Calculated properties

At the r2SCAN level, TaNbGe$_3$As in Cm shows a density ρ of 8.809 g/cm3, a mean nearest-neighbour distance of 2.664 Å, a unit-cell parameter a of 9.777 Å, a cell length b of 2.941 Å, a cell parameter along the c axis of 8.312 Å and a conventional unit-cell parameter β of 116.7 deg.
According to PBEsol, ZrSe in P4/nmm has a density ρ of 7.203 g/cm3, a mean nearest-neighbour distance of 2.716 Å, a unit-cell parameter a of 3.619 Å, a cell parameter along the c axis of 5.991 Å and a Se-site bond length averaged over the 6 nearest neighbours of 2.809 Å.